DFT results

Crystal; Symmetry; System; Functional; Result
orthorhombic perovskite SrZrO₃; Pnma, orthorhombic; -; a fit to the RPA's screening (on r²SCAN's bands); inverse range of the screening 1.41 Å⁻¹
Ge₃TeSe₂; Pnma, orthorhombic; -; r²SCAN; bulk modulus 21 GPa
MnFeNi₄Rh₂; P4mm, tetragonal; neutral missing Fe atom; r²SCAN; change of the net moment by a vacancy -2.08 μB
Si2BC2P; Cmc21; -; DD-RSH-CAM; computed band gap 2.56 eV
L21 ScAu₂Al; -; -; r²SCAN; "density 11.01 g/cm³; cohesive energy 4.35 eV/atom; states at Fermi level 0.44 per eV per atom"
BaAgF₆; R3̄m, rhombohedral; -; r²SCAN; formation energy -2.24 eV/atom
Sc₃PdCu; P4/nmm, tetragonal; -; r²SCAN; magnetic moment 0.06 μB/atom
olivine-type Ca₂GeO₄; -; -; r²SCAN; bulk modulus 93 GPa